Sr2AuCu3Sn4 in P-4m2, no. 115, neutral missing tin atom (site 1 of 3), 30 atoms/cell | HSE06 | density of states within about 0.4 eV of the Fermi level 0.358 states/eV per atom
CuMo7N8 in P3m1, no. 156, closely spaced impurity pair | r2SCAN+SOC | density of states within about 0.4 eV of the Fermi level 0.356 states/eV per atom